Computed values

Compound, Symmetry, Theory, Remark, E_f [eV atom⁻¹]
La2Ni3Pd4, Fmmm, LDA, doubtful: it includes the strain energy of another functional's geometry, -0.48